Relaxed structures from a DFT study of SiH4 adsorbed on Si-terminated NbSi2(10-12) precovered with 13.7 Si per nm²

They can include metastable forms and reference structures, such as a clean host or a free molecule. Learned potentials proposed many of the starting structures, and made any amorphous part.

A slab (H4Nb27Si82), relaxed in rev-vdW-DF2 with the first 45 atoms held:
113
Lattice="14.3393 0 0 -4.658 10.7008 0 0 0 27.5" pbc="T T F"
Si 10.837 1.617 6
Si 6.56 2.243 6.037
Si -0.275 5.184 6
Si 9.787 5.81 6.037
Si 2.952 8.751 6
Si -1.325 9.377 6.037
Si 13.782 0.504 6.487
Si 2.67 4.071 6.487
Si 5.897 7.638 6.487
Nb 8.364 0.541 6.881
Si 4.105 1.081 6.863
Nb 11.592 4.108 6.881
Si 7.332 4.648 6.863
Nb 0.479 7.674 6.881
Si 10.559 8.215 6.863
Nb 0.284 2.986 7.313
Nb 3.511 6.553 7.313
Nb 6.738 10.12 7.313
Nb 1.702 0.082 7.744
Nb 4.929 3.648 7.744
Nb 8.156 7.215 7.744
Si 9.119 3.031 7.763
Si -1.993 6.598 7.763
Si 1.234 10.165 7.763
Si 12.238 1.901 8.138
Si 1.126 5.468 8.138
Si 4.353 9.035 8.138
Si 6.803 2.023 8.588
Si 2.526 2.649 8.626
Si 10.03 5.59 8.588
Si 5.753 6.216 8.626
Si -1.082 9.157 8.588
Si 8.981 9.783 8.626
Si 9.748 0.911 9.076
Si -1.364 4.478 9.076
Si 1.863 8.045 9.076
Nb 4.331 0.947 9.47
Si 0.071 1.487 9.451
Nb 7.558 4.514 9.47
Si 3.298 5.054 9.451
Nb 10.785 8.081 9.47
Si 6.525 8.621 9.451
Nb 10.589 3.393 9.901
Nb -0.523 6.96 9.901
Nb 2.704 10.526 9.901
Nb 11.998 0.482 10.326
Si 5.083 3.427 10.309
Nb 0.889 4.068 10.345
Si 8.328 7.011 10.327
Nb 4.113 7.635 10.322
Si -2.806 10.551 10.319
Si 8.212 2.277 10.7
Si 11.464 5.84 10.704
Si 0.313 9.426 10.701
Si 5.942 5.976 11.138
Si 2.79 2.442 11.172
Si 12.856 3.058 11.153
Si 1.727 6.638 11.162
Si 9.243 9.55 11.17
Si 4.931 10.17 11.188
Si 9.01 4.884 11.605
Si 5.752 1.34 11.672
Si -2.138 8.412 11.658
Nb 0.312 1.327 12.119
Si 10.41 1.904 12.111
Nb 3.541 4.957 12.067
Si -0.748 5.501 12.116
Si 2.488 9.039 12.105
Nb 6.747 8.488 12.158
Nb 3.334 0.24 12.421
Nb 6.584 3.793 12.405
Nb 9.773 7.343 12.508
Si 12.217 0.192 12.902
Si 1.228 3.776 12.88
Nb 11.207 4.432 12.93
Si 4.217 7.478 12.92
Nb 0.083 8.034 12.921
Nb 7.996 0.864 12.964
Si 7.473 6.151 13.076
Si 4.282 2.688 13.256
Si -3.558 9.686 13.36
Si 8.854 3.312 13.545
Si 12.782 2.502 13.564
Si 1.001 10.434 13.563
Si 1.711 6.026 13.673
Si -2.218 6.792 13.749
Si 5.336 10.126 13.825
Si 1.576 1.938 14.45
Si 8.482 8.69 14.372
Si 4.362 5.617 14.53
Si 6.015 7.659 14.616
Si -1.532 9.759 14.741
Si 13.972 0.356 14.77
Si 6.785 4.785 14.945
Si 8.852 6.265 15.121
Si 3.794 1.341 15.211
Si 1.457 7.868 15.203
Si 3.253 9.526 15.243
Si 0.789 4.186 15.279
Si -1.726 4.022 15.384
Si 6.688 0.798 15.537
Si 8.803 1.925 15.503
Si 10.069 4.192 15.511
Si -0.986 7.667 15.634
Si 10.779 0.634 15.798
Si 2.458 5.82 16.132
Si 12.821 1.74 16.387
Si 5.303 9.149 16.388
H -3.842 9.527 17.093
H 8.272 9.051 17.961
H 10.023 7.359 18.083
Si 9.732 8.82 18.165
H 10.146 9.347 19.497

A slab (H4Nb27Si82), relaxed in rev-vdW-DF2 with the first 45 atoms held:
113
Lattice="14.3393 0 0 -4.658 10.7008 0 0 0 27.5" pbc="T T F"
Si 10.837 1.617 6
Si 6.56 2.243 6.037
Si -0.275 5.184 6
Si 9.787 5.81 6.037
Si 2.952 8.751 6
Si -1.325 9.377 6.037
Si 13.782 0.504 6.487
Si 2.67 4.071 6.487
Si 5.897 7.638 6.487
Nb 8.364 0.541 6.881
Si 4.105 1.081 6.863
Nb 11.592 4.108 6.881
Si 7.332 4.648 6.863
Nb 0.479 7.674 6.881
Si 10.559 8.215 6.863
Nb 0.284 2.986 7.313
Nb 3.511 6.553 7.313
Nb 6.738 10.12 7.313
Nb 1.702 0.082 7.744
Nb 4.929 3.648 7.744
Nb 8.156 7.215 7.744
Si 9.119 3.031 7.763
Si -1.993 6.598 7.763
Si 1.234 10.165 7.763
Si 12.238 1.901 8.138
Si 1.126 5.468 8.138
Si 4.353 9.035 8.138
Si 6.803 2.023 8.588
Si 2.526 2.649 8.626
Si 10.03 5.59 8.588
Si 5.753 6.216 8.626
Si -1.082 9.157 8.588
Si 8.981 9.783 8.626
Si 9.748 0.911 9.076
Si -1.364 4.478 9.076
Si 1.863 8.045 9.076
Nb 4.331 0.947 9.47
Si 0.071 1.487 9.451
Nb 7.558 4.514 9.47
Si 3.298 5.054 9.451
Nb 10.785 8.081 9.47
Si 6.525 8.621 9.451
Nb 10.589 3.393 9.901
Nb -0.523 6.96 9.901
Nb 2.704 10.526 9.901
Nb 11.998 0.482 10.326
Si 5.083 3.427 10.309
Nb 0.889 4.068 10.345
Si 8.328 7.011 10.327
Nb 4.113 7.635 10.322
Si -2.806 10.551 10.319
Si 8.212 2.277 10.7
Si 11.465 5.84 10.704
Si 0.313 9.426 10.701
Si 5.942 5.976 11.138
Si 2.79 2.442 11.172
Si 12.856 3.058 11.153
Si 1.727 6.638 11.162
Si 9.243 9.549 11.17
Si 4.931 10.17 11.188
Si 9.01 4.884 11.605
Si 5.752 1.34 11.672
Si -2.138 8.412 11.658
Nb 0.312 1.327 12.119
Si 10.41 1.904 12.112
Nb 3.541 4.958 12.067
Si -0.748 5.501 12.116
Si 2.488 9.039 12.105
Nb 6.748 8.488 12.159
Nb 3.334 0.24 12.421
Nb 6.584 3.793 12.405
Nb 9.773 7.343 12.509
Si 12.218 0.192 12.902
Si 1.228 3.776 12.88
Nb 11.207 4.432 12.929
Si 4.217 7.478 12.92
Nb 0.083 8.034 12.921
Nb 7.996 0.864 12.964
Si 7.473 6.15 13.076
Si 4.282 2.688 13.256
Si -3.558 9.686 13.36
Si 8.854 3.313 13.545
Si 12.782 2.502 13.565
Si 1.001 10.434 13.563
Si 1.711 6.026 13.673
Si -2.218 6.792 13.749
Si 5.336 10.126 13.825
Si 1.577 1.937 14.45
Si 8.483 8.69 14.373
Si 4.362 5.617 14.53
Si 6.014 7.659 14.616
Si -1.532 9.758 14.741
Si 13.972 0.356 14.77
Si 6.784 4.785 14.945
Si 8.85 6.265 15.122
Si 3.795 1.34 15.211
Si 1.457 7.868 15.203
Si 3.253 9.526 15.244
Si 0.789 4.187 15.279
Si -1.726 4.023 15.383
Si 6.688 0.798 15.537
Si 8.803 1.926 15.503
Si 10.069 4.192 15.51
Si -0.985 7.666 15.633
Si 10.778 0.634 15.799
Si 2.457 5.82 16.132
Si 12.821 1.74 16.387
Si 5.303 9.148 16.388
H -3.832 9.554 17.091
H 10.093 7.349 18.025
H 8.314 9.017 18.002
Si 9.782 8.803 18.16
H 10.225 9.295 19.496

A slab (H4Nb27Si82), relaxed in rev-vdW-DF2 with the first 45 atoms held:
113
Lattice="14.3393 0 0 -4.658 10.7008 0 0 0 27.5" pbc="T T F"
Si 10.837 1.617 6
Si 6.56 2.243 6.037
Si -0.275 5.184 6
Si 9.787 5.81 6.037
Si 2.952 8.751 6
Si -1.325 9.377 6.037
Si 13.782 0.504 6.487
Si 2.67 4.071 6.487
Si 5.897 7.638 6.487
Nb 8.364 0.541 6.881
Si 4.105 1.081 6.863
Nb 11.592 4.108 6.881
Si 7.332 4.648 6.863
Nb 0.479 7.674 6.881
Si 10.559 8.215 6.863
Nb 0.284 2.986 7.313
Nb 3.511 6.553 7.313
Nb 6.738 10.12 7.313
Nb 1.702 0.082 7.744
Nb 4.929 3.648 7.744
Nb 8.156 7.215 7.744
Si 9.119 3.031 7.763
Si -1.993 6.598 7.763
Si 1.234 10.165 7.763
Si 12.238 1.901 8.138
Si 1.126 5.468 8.138
Si 4.353 9.035 8.138
Si 6.803 2.023 8.588
Si 2.526 2.649 8.626
Si 10.03 5.59 8.588
Si 5.753 6.216 8.626
Si -1.082 9.157 8.588
Si 8.981 9.783 8.626
Si 9.748 0.911 9.076
Si -1.364 4.478 9.076
Si 1.863 8.045 9.076
Nb 4.331 0.947 9.47
Si 0.071 1.487 9.451
Nb 7.558 4.514 9.47
Si 3.298 5.054 9.451
Nb 10.785 8.081 9.47
Si 6.525 8.621 9.451
Nb 10.589 3.393 9.901
Nb -0.523 6.96 9.901
Nb 2.704 10.526 9.901
Nb 11.998 0.482 10.326
Si 5.083 3.427 10.309
Nb 0.889 4.068 10.345
Si 8.328 7.011 10.327
Nb 4.113 7.635 10.322
Si -2.806 10.551 10.319
Si 8.212 2.277 10.7
Si 11.464 5.84 10.704
Si 0.313 9.426 10.701
Si 5.942 5.976 11.138
Si 2.79 2.442 11.172
Si 12.856 3.058 11.153
Si 1.727 6.638 11.162
Si 9.243 9.55 11.17
Si 4.931 10.17 11.188
Si 9.01 4.884 11.605
Si 5.752 1.34 11.672
Si -2.138 8.412 11.658
Nb 0.312 1.327 12.119
Si 10.41 1.904 12.111
Nb 3.541 4.958 12.067
Si -0.748 5.501 12.116
Si 2.488 9.039 12.105
Nb 6.748 8.488 12.159
Nb 3.334 0.24 12.421
Nb 6.584 3.793 12.405
Nb 9.773 7.343 12.508
Si 12.217 0.192 12.902
Si 1.228 3.776 12.879
Nb 11.207 4.432 12.929
Si 4.217 7.478 12.92
Nb 0.083 8.034 12.921
Nb 7.996 0.864 12.964
Si 7.473 6.15 13.076
Si 4.282 2.688 13.256
Si -3.558 9.687 13.36
Si 8.854 3.313 13.545
Si 12.782 2.503 13.565
Si 1.001 10.434 13.563
Si 1.711 6.026 13.673
Si -2.218 6.792 13.749
Si 5.336 10.127 13.825
Si 1.577 1.938 14.45
Si 8.482 8.69 14.372
Si 4.362 5.617 14.53
Si 6.015 7.659 14.616
Si -1.532 9.759 14.741
Si 13.972 0.356 14.769
Si 6.784 4.785 14.945
Si 8.851 6.265 15.122
Si 3.795 1.34 15.211
Si 1.457 7.868 15.203
Si 3.253 9.526 15.243
Si 0.789 4.187 15.279
Si -1.726 4.023 15.383
Si 6.689 0.797 15.537
Si 8.803 1.926 15.503
Si 10.069 4.192 15.51
Si -0.986 7.667 15.633
Si 10.779 0.634 15.798
Si 2.458 5.82 16.132
Si 12.821 1.741 16.387
Si 5.303 9.149 16.388
H -3.838 9.545 17.093
H 8.283 9.064 17.976
H 10.031 7.367 18.061
Si 9.744 8.827 18.164
H 10.172 9.337 19.498

A slab (H4Nb27Si82), relaxed in rev-vdW-DF2 with the first 45 atoms held:
113
Lattice="14.3393 0 0 -4.658 10.7008 0 0 0 27.5" pbc="T T F"
Si 10.837 1.617 6
Si 6.56 2.243 6.037
Si -0.275 5.184 6
Si 9.787 5.81 6.037
Si 2.952 8.751 6
Si -1.325 9.377 6.037
Si 13.782 0.504 6.487
Si 2.67 4.071 6.487
Si 5.897 7.638 6.487
Nb 8.364 0.541 6.881
Si 4.105 1.081 6.863
Nb 11.592 4.108 6.881
Si 7.332 4.648 6.863
Nb 0.479 7.674 6.881
Si 10.559 8.215 6.863
Nb 0.284 2.986 7.313
Nb 3.511 6.553 7.313
Nb 6.738 10.12 7.313
Nb 1.702 0.082 7.744
Nb 4.929 3.648 7.744
Nb 8.156 7.215 7.744
Si 9.119 3.031 7.763
Si -1.993 6.598 7.763
Si 1.234 10.165 7.763
Si 12.238 1.901 8.138
Si 1.126 5.468 8.138
Si 4.353 9.035 8.138
Si 6.803 2.023 8.588
Si 2.526 2.649 8.626
Si 10.03 5.59 8.588
Si 5.753 6.216 8.626
Si -1.082 9.157 8.588
Si 8.981 9.783 8.626
Si 9.748 0.911 9.076
Si -1.364 4.478 9.076
Si 1.863 8.045 9.076
Nb 4.331 0.947 9.47
Si 0.071 1.487 9.451
Nb 7.558 4.514 9.47
Si 3.298 5.054 9.451
Nb 10.785 8.081 9.47
Si 6.525 8.621 9.451
Nb 10.589 3.393 9.901
Nb -0.523 6.96 9.901
Nb 2.704 10.526 9.901
Nb 11.998 0.482 10.326
Si 5.083 3.427 10.309
Nb 0.889 4.068 10.345
Si 8.328 7.011 10.327
Nb 4.113 7.635 10.322
Si -2.806 10.551 10.319
Si 8.212 2.277 10.7
Si 11.465 5.84 10.704
Si 0.313 9.426 10.701
Si 5.942 5.976 11.138
Si 2.79 2.442 11.172
Si 12.856 3.058 11.153
Si 1.727 6.638 11.162
Si 9.243 9.549 11.17
Si 4.931 10.17 11.188
Si 9.01 4.884 11.605
Si 5.752 1.34 11.672
Si -2.138 8.412 11.658
Nb 0.312 1.327 12.119
Si 10.41 1.904 12.111
Nb 3.541 4.958 12.067
Si -0.748 5.501 12.116
Si 2.488 9.039 12.105
Nb 6.748 8.488 12.158
Nb 3.334 0.24 12.421
Nb 6.584 3.793 12.405
Nb 9.773 7.343 12.509
Si 12.217 0.192 12.902
Si 1.228 3.776 12.88
Nb 11.207 4.432 12.929
Si 4.217 7.478 12.92
Nb 0.083 8.034 12.921
Nb 7.996 0.864 12.964
Si 7.473 6.151 13.076
Si 4.282 2.688 13.256
Si -3.558 9.686 13.36
Si 8.854 3.313 13.545
Si 12.782 2.503 13.564
Si 1.001 10.434 13.563
Si 1.711 6.026 13.673
Si -2.218 6.792 13.749
Si 5.336 10.126 13.825
Si 1.577 1.938 14.45
Si 8.482 8.69 14.372
Si 4.363 5.617 14.53
Si 6.015 7.66 14.616
Si -1.532 9.758 14.741
Si 13.972 0.356 14.77
Si 6.785 4.785 14.945
Si 8.85 6.266 15.123
Si 3.795 1.341 15.211
Si 1.457 7.868 15.203
Si 3.253 9.526 15.244
Si 0.789 4.187 15.279
Si -1.726 4.023 15.384
Si 6.689 0.798 15.537
Si 8.803 1.926 15.503
Si 10.069 4.192 15.51
Si -0.986 7.667 15.634
Si 10.779 0.634 15.798
Si 2.458 5.82 16.132
Si 12.821 1.741 16.387
Si 5.303 9.149 16.388
H -3.836 9.527 17.091
H 8.28 9.062 17.97
H 10.026 7.364 18.091
Si 9.74 8.827 18.169
H 10.161 9.357 19.497
